DFT results

Formula & Symmetry & System & Method & Remark & Electron band mass [m_0] & measured \\
\hline
calcium lead sulfide CaPb$_4$S$_5$ & I4/m & - & TM & - & 0.26 & - \\
orthorhombic bismuth triselenide & - & [010]–[001] shear strain: +0.75% & r²SCAN & - & 0.30 & unstrained Bi2Se3 (trigonal, R-3m): electron mass = 0.15 m_e (density-of-states) \\
C10H8N2S & P-1 & at 4.5 GPa & r²SCAN+D3(BJ)-ATM & - & 2.33 & - \\
Al$_3$Ga$_3$S$_6$TeSe$_2$ & Cm & ε$_{biax}$ = +2% in the (001) plane & PBEsol & - & 0.21 & - \\
Hf$_2$Sn$_3$S$_4$Se$_6$ & P3m1 & +1.5% (0001) biaxial strain, out-of-plane dimension fixed & rev-vdW-DF2 & - & 0.57 & - \\
beryllium gallium telluride BeGa$_2$Te$_4$ & I$\bar{4}$ & - & r²SCAN & - & 0.50 & - \\
Al$_3$PAsSb & P3m1 & - & r²SCAN & - & 0.38 & - \\
Mg$_2$ZnGeO$_4$ & C2/m & - & WC & - & 0.75 & - \\
C8H9FN2O3 & P-1 & - & HSE06+D3 & doubtful & 3.73 & - \\
C$_{14}$H$_9$I & Pnma & at 6 GPa & vdW-DF2 & doubtful: the result may have an error that comes from the set-up or the analysis & 1.00 & - \\
InPS2Se2 & P1 & - & HSE06 & doubtful & 0.33 & - \\
Bi3AsS2Te4 & R3m & on the lattice of Bi3SbS2Te4 & r²SCAN+D3(BJ) & - & 0.22 & - \\
bismuth tribromide & R$\bar{3}$ & - & LDA & - & 0.61 & - \\
PbBi$_3$Fe$_3$TiO$_{12}$ & R3 & - & r²SCAN & doubtful & 2.80 & - \\
C$_4$Cl$_6$ & C2/m & at 1.5 GPa & LDA & doubtful & 1.54 & - \\
Ga$_2$STe$_2$ & Imm2 & ε$_{biax}$ = +0.75% in the (100) plane & optB88-vdW & - & 0.17 & - \\
K2AgAuS2 & C2/m & - & LDA & - & 0.39 & - \\
SnPtS3Se & Pm & - & r²SCAN+rVV10 & - & 0.54 & - \\
Sn$_4$SO$_7$ & R3 & - & r²SCAN & - & 0.13 & - \\
barium tin telluride Ba$_2$SnTe$_3$ & C2/c & ε$_{biax}$ = -0.75% in the (001) plane & r²SCAN & doubtful & 0.29 & - \\
Ga$_2$Al$_4$P$_3$Sb$_3$ & P$\bar{4}$m2 & ε$_{biax}$ = -3.6% in the (001) plane & rMGGAC & - & 0.29 & - \\
monoclinic SrBiO$_3$ & - & +3% (010) biaxial strain, out-of-plane dimension fixed & r²SCAN & - & 0.39 & - \\
cesium chromium telluride CsCrTe$_2$ & R3m & - & AK13 & - & 0.55 & - \\
rubidium tantalum niobium oxide Rb$_2$TaNbO$_6$ & Imm2 & [010]–[100] shear strain: +2.25% & PBEsol & - & 0.48 & - \\